{"compound": "gas-phase dissociative electron attachment e⁻ + Ge(OH)(dmamp) → Ge(dmamp) + OH⁻", "system": "dmamp: 1-dimethylamino-2-methyl-2-propoxo", "method": "ωB97M-V//ωB97X-D3(BJ)", "remark": "not checked against measurements", "thermochemical onset at 0 K [eV]": 2.76}
{"compound": "the gas-phase dissociative electron attachment e⁻ + C2F3 → CF2C + F⁻", "system": "parent molecule: trifluorovinyl radical", "method": "CCSD(T)//ωB97X-D3(BJ)", "remark": "not checked against measurements", "thermochemical onset at 0 K [eV]": 1.03}
{"compound": "gas-phase dissociative electron attachment e⁻ + NHiPr → MeCH=NH + CH3⁻", "system": "parent molecule: isopropylaminyl radical", "method": "PBE0-D3(BJ)//ωB97X-D3(BJ)", "remark": "not checked against measurements", "thermochemical onset at 0 K [eV]": 0.90}
{"compound": "the gas-phase dissociative electron attachment e⁻ + MnCl3 → MnCl2 + Cl⁻", "method": "r2SCAN-D4//ωB97X-D3(BJ)", "remark": "not checked against measurements", "thermochemical onset at 0 K [eV]": -1.34}
{"compound": "ZrH3⁻ formation through loss of neutral SH in DEA to gaseous ZrH3(SH)", "method": "r2SCAN-D4//ωB97X-D3(BJ)", "remark": "not checked against measurements; a ground state's spin is unsure", "thermochemical onset at 0 K [eV]": 3.18}
{"compound": "gas-phase ion-pair formation e⁻ + SiMe2(NMe2) → SiMe2⁺ + NMe2⁻ + e⁻", "method": "B2GP-PLYP-D3(BJ)//ωB97X-D3(BJ)", "remark": "not checked against measurements", "thermochemical onset at 0 K [eV]": 10.14}
{"compound": "MnH⁺ + H + 2e⁻ channel in electron ionization of gaseous MnH2", "method": "PBE0-D3(BJ)//ωB97X-D3(BJ)", "remark": "not checked against measurements", "thermochemical onset at 0 K [eV]": 9.90}
{"compound": "gas-phase dissociative ionization e⁻ + ZnMe(StBu) → ZnMe⁺ + StBu + 2 e⁻", "method": "PBE0-D3(BJ)//ωB97X-D3(BJ)", "remark": "not checked against measurements", "thermochemical onset at 0 K [eV]": 10.71}
{"compound": "dissociative attachment of a free electron to an isolated SeF molecule producing Se and F⁻", "method": "CCSD(T)//ωB97X-D3(BJ)", "remark": "not checked against measurements", "thermochemical onset at 0 K [eV]": 0.02}
{"compound": "electron-impact ion-pair formation from gas-phase SnO2 giving SnO⁺ and O⁻", "method": "ωB97M-V//ωB97X-D3(BJ)", "remark": "not checked against measurements; unsure, as CCSD(T) disagrees", "thermochemical onset at 0 K [eV]": 10.25}
{"compound": "the gas-phase dissociative ionization e⁻ + CH3CF2CH3 → CH3CFCH3 + F⁺ + 2 e⁻", "system": "parent molecule: 2,2-difluoropropane", "method": "PBE0-D3(BJ)//ωB97X-D3(BJ)", "thermochemical onset at 0 K [eV]": 22.45}
{"compound": "dissociative attachment of a free electron to an isolated AuI molecule producing Au and I⁻", "method": "PBE0-D3(BJ)//ωB97X-D3(BJ)", "remark": "not checked against measurements", "thermochemical onset at 0 K [eV]": -0.63}
{"compound": "gas-phase dissociative ionization e⁻ + Hf(NMe2)3(NEtMe) → Hf(NMe2)3 + NEtMe⁺ (rearranged) + 2 e⁻", "method": "r2SCAN-D4//ωB97X-D3(BJ)", "remark": "not checked against measurements", "thermochemical onset at 0 K [eV]": 9.21}
{"compound": "dissociative attachment of a free electron to an isolated HfCl molecule producing Hf and Cl⁻", "method": "ωB97M-V//ωB97X-D3(BJ)", "remark": "not checked against measurements; an atom's spin-orbit lowering may be too small", "thermochemical onset at 0 K [eV]": 1.49}
{"compound": "formation of rearranged CH3OCF2⁻ and neutral F by DEA to CF3OCH3 in the gas phase", "system": "parent molecule: methyl trifluoromethyl ether", "method": "r2SCAN-D4//ωB97X-D3(BJ)", "remark": "not checked against measurements", "thermochemical onset at 0 K [eV]": 1.50}
{"compound": "electron-impact ion-pair formation from gas-phase SiFBr giving SiF⁺ and Br⁻", "method": "ωB97M-V//ωB97X-D3(BJ)", "remark": "not checked against measurements", "thermochemical onset at 0 K [eV]": 7.86}
{"compound": "gas-phase dissociative electron attachment e⁻ + Hf(SiH3)(OMe)3 → Hf(SiH3)(OMe)2⁻ + OCH3", "method": "r2SCAN-D4//ωB97X-D3(BJ)", "remark": "not checked against measurements", "thermochemical onset at 0 K [eV]": 4.79}
{"compound": "gas-phase ion-pair formation e⁻ + HfCp2(OMe) → HfCp2⁺ + OCH3⁻ + e⁻", "method": "PBE0-D3(BJ)//ωB97X-D3(BJ)", "remark": "not checked against measurements", "thermochemical onset at 0 K [eV]": 8.75}
{"compound": "the gas-phase dissociative electron attachment e⁻ + PbI2 → PbI + I⁻", "method": "PBE0-D3(BJ)//ωB97X-D3(BJ)", "remark": "not checked against measurements", "thermochemical onset at 0 K [eV]": -0.61}
{"compound": "dissociative attachment process e + HCOF → F⁻ + HCO in the gas phase", "method": "B2GP-PLYP-D3(BJ)//ωB97X-D3(BJ)", "remark": "not checked against measurements", "thermochemical onset at 0 K [eV]": 1.70}
{"compound": "the gas-phase dissociative ionization e⁻ + GeMe(NH2)2 → Ge(NH2)2 + CH3⁺ + 2 e⁻", "method": "r2SCAN-D4//ωB97X-D3(BJ)", "remark": "not checked against measurements", "thermochemical onset at 0 K [eV]": 11.16}
{"compound": "the gas-phase dissociative ionization e⁻ + Si(NHtBu) → Si + NHtBu⁺ (rearranged) + 2 e⁻", "method": "B2GP-PLYP-D3(BJ)//ωB97X-D3(BJ)", "remark": "not checked against measurements", "thermochemical onset at 0 K [eV]": 9.10}
{"compound": "gas-phase dissociative electron attachment e⁻ + Pt(PMe3) → Pt⁻ + PMe3", "method": "r2SCAN-D4//ωB97X-D3(BJ)", "remark": "not checked against measurements; includes a large, rough spin-orbit shift", "thermochemical onset at 0 K [eV]": 1.43}
{"compound": "gas-phase DEA reaction TeF6 + e⁻ → TeF5⁻ + F", "method": "ωB97M-V//ωB97X-D3(BJ)", "remark": "not checked against measurements", "thermochemical onset at 0 K [eV]": -1.11}
{"compound": "gas-phase ion-pair formation e⁻ + ZrF4(NMe3) → ZrF3(NMe3)⁺ + F⁻ + e⁻", "method": "ωB97M-V//ωB97X-D3(BJ)", "remark": "not checked against measurements", "thermochemical onset at 0 K [eV]": 8.97}
{"compound": "electron-impact ion-pair formation from gas-phase InClI2 giving InI2⁺ and Cl⁻", "method": "B2GP-PLYP-D3(BJ)//ωB97X-D3(BJ)", "remark": "not checked against measurements", "thermochemical onset at 0 K [eV]": 7.35}
{"compound": "the gas-phase dissociative electron attachment e⁻ + Sn(OMe)3 → Sn(OMe)2 + OCH3⁻", "method": "PBE0-D3(BJ)//ωB97X-D3(BJ)", "remark": "not checked against measurements", "thermochemical onset at 0 K [eV]": -0.25}
{"compound": "gas-phase dissociative electron attachment e⁻ + BuPO3H2 → CH3CH2CH2CH2P(O)OH⁻ + OH", "system": "parent molecule: butylphosphonic acid", "method": "ωB97M-V//ωB97X-D3(BJ)", "remark": "not checked against measurements", "thermochemical onset at 0 K [eV]": 3.21}
{"compound": "the gas-phase dissociative ionization e⁻ + IrF2Cl2 → IrFCl2⁺ + F + 2 e⁻", "method": "B2GP-PLYP-D3(BJ)//ωB97X-D3(BJ)", "remark": "not checked against measurements; a ground state's spin is unsure", "thermochemical onset at 0 K [eV]": 12.98}
{"compound": "the gas-phase dissociative ionization e⁻ + C6H5I → C6H4I (SMILES Ic1[c]cccc1) + H⁺ + 2 e⁻", "system": "parent molecule: iodobenzene", "method": "r2SCAN-D4//ωB97X-D3(BJ)", "thermochemical onset at 0 K [eV]": 18.19}
{"compound": "the gas-phase ion-pair formation e⁻ + ZnEtBr → ZnEt⁺ + Br⁻ + e⁻", "method": "r2SCAN-D4//ωB97X-D3(BJ)", "remark": "not checked against measurements", "thermochemical onset at 0 K [eV]": 7.85}
{"compound": "gas-phase negative ion production via e⁻ + CHF=CH → CHFC + H⁻", "system": "parent molecule: 2-fluorovinyl radical", "method": "ωB97M-V//ωB97X-D3(BJ)", "remark": "not checked against measurements", "thermochemical onset at 0 K [eV]": 3.18}